First-principles data

With PBEsol+U+D3(BJ)-ATM, we obtain for VAsO5 (P4/nmm) a hole eff. mass (directional harmonic avg.) of 1.720 mₑ, a Voigt–Reuss–Hill shear modulus of 38.07 GPa, a Young's modulus (Voigt–Reuss–Hill average) of 95.27 GPa, a C11 of 229.6 GPa and a C12 of 72.37 GPa.
Calculations on CsRbTe (P42/mmc) with LDA yield a hole eff. mass (directional harmonic avg.) of 1.822 mₑ, a Voigt–Reuss–Hill shear modulus of 3.71 GPa, a Young's modulus (Voigt–Reuss–Hill average) of 10.39 GPa, a Poisson's ratio (Hill) of 0.401 and a polycrystalline P-wave velocity of 2.405 km s⁻¹.